First-principles data

## the reactant complex of the gas-phase protolysis TiH2F2 + H2 → TiH3F + HF, singlet
ωB97M-V//ωB97X-D3(BJ) results
remark: not checked against measurements
ΔH_298 with respect to the isolated reactants: -0.1 kJ mol⁻¹

## product complex of the gas-phase ligand exchange Pt(CH3)3Cp + Al(CH3)3 → Pt(CH3)4 + Al(CH3)2Cp, total electron spin 0
PW6B95-D3(BJ)//ωB97X-D3(BJ) results
remark: not checked against measurements
ΔH_298 with respect to the isolated reactants: -26.8 kJ mol⁻¹

## reactant complex of the gas-phase oxidative addition Ir(Me-amd)(CO) + CH3CH2I → Ir(Me-amd)(C2H5)I(CO), singlet; Me-amd: N,N'-dimethylacetamidinate
ωB97M-V//ωB97X-D3(BJ) results
remark: not checked against measurements
ΔH_298 with respect to the isolated reactants: -133.7 kJ mol⁻¹

## reactant complex of the gas-phase addition WO2Cl2 + SiH3N(CH3)2 → WO(N(CH3)2)(SiH3O)Cl2, total electron spin 0
ωB97M-V//ωB97X-D3(BJ) results
remark: not checked against measurements
ΔH_298 with respect to the isolated reactants: -75.8 kJ mol⁻¹

## reactant complex of the gas-phase abstraction Ir(EtCp)(CO)2 + H → Ir(cyclo[C(CH2CH2)CHCHCHCH])(CO)2 + H2, S = 1/2
PBE0-D3(BJ)//ωB97X-D3(BJ) results
remark: not checked against measurements
ΔH_298 with respect to the isolated reactants: -107.4 kJ mol⁻¹

## product adduct in the gas-phase ligand-exchange reaction of SiH2I2 with Al(C2H5)3 to give SiH2ICH2CH3 and Al(C2H5)2I, total electron spin 0
PBE0-D3(BJ)//ωB97X-D3(BJ) results
remark: not checked against measurements
ΔH_298 with respect to the isolated reactants: -153.2 kJ mol⁻¹

## encounter complex in the gas-phase silyl-transfer reaction between MoBr4 and Si2Cl6 yielding Mo(SiCl3)Br3 and SiBrCl3, 2S+1 = 3
ωB97M-V//ωB97X-D3(BJ) results
remark: not checked against measurements
ΔH_298 with respect to the isolated reactants: -14.9 kJ mol⁻¹

## product-side complex along the gas-phase abstraction path from RuCl4 + CH3 to RuCl3 + CH3Cl, S = 1/2
r2SCAN-D4//ωB97X-D3(BJ) results
remark: not checked against measurements; a ground state's spin is unsure
ΔH_298 with respect to the isolated reactants: -87.9 kJ mol⁻¹

## the product complex of the gas-phase ligand exchange TiBr4 + In(CH3)3 → Ti(CH3)Br3 + In(CH3)2Br, singlet
PBE0-D3(BJ)//ωB97X-D3(BJ) results
remark: not checked against measurements
ΔH_298 with respect to the isolated reactants: -73.4 kJ mol⁻¹

## an intermediate of the gas-phase ligand exchange RuHF4 + BH3 → RuH2F3 + BH2F, quartet, with both the old and the new bonds
PBE0-D3(BJ)//ωB97X-D3(BJ) results
remark: not checked against measurements
ΔH_298 with respect to the isolated reactants: -91.6 kJ mol⁻¹

## pre-reaction adduct of the vapor-phase abstraction Sc(N(CH3)2)3 + CH3 → Sc(CH3NCH2)(N(CH3)2)2 + CH4, S = 1/2
r2SCAN-D4//ωB97X-D3(BJ) results
remark: not checked against measurements
ΔH_298 with respect to the isolated reactants: -84.0 kJ mol⁻¹

## intermediate of the gas-phase ligand exchange Rh(EtCp)(cod) + Al(CH3)3 → Rh(CH3)(cod) + Al(EtCp)(CH3)2, singlet, with both the old and the new bonds; cod: 1,5-cyclooctadiene
r2SCAN-D4//ωB97X-D3(BJ) results
remark: not checked against measurements
ΔH_298 with respect to the isolated reactants: 11.8 kJ mol⁻¹

## gas-phase TiH2Br2···BH3 adduct formed prior to ligand exchange to TiH3Br and BH2Br, total electron spin 0
PBE0-D3(BJ)//ωB97X-D3(BJ) results
remark: not checked against measurements
ΔH_298 with respect to the isolated reactants: -243.7 kJ mol⁻¹

## product complex of the gas-phase protonolysis WBr5 + HN(CH3)2 → W(N(CH3)2)Br4 + HBr, S = 1/2
r2SCAN-D4//ωB97X-D3(BJ) results
remark: not checked against measurements; strong spin-orbit coupling is left out
ΔH_298 with respect to the isolated reactants: -27.3 kJ mol⁻¹

## ligand-transfer intermediate in the gas-phase reaction ZrF4 + TiCl4 → ZrClF3 + TiCl3F, singlet state, old and new bonds both present
PBE0-D3(BJ)//ωB97X-D3(BJ) results
remark: not checked against measurements
ΔH_298 with respect to the isolated reactants: -21.2 kJ mol⁻¹

## intermediate of the gas-phase ligand exchange Rh(hfac)(CO)2 + BH3 → RhH(CO)2 + BH2OC(CF3)(CHC(CF3)(O)), singlet, with both the old and the new bonds; hfac: hexafluoroacetylacetonate
ωB97M-V//ωB97X-D3(BJ) results
remark: not checked against measurements
ΔH_298 with respect to the isolated reactants: -57.2 kJ mol⁻¹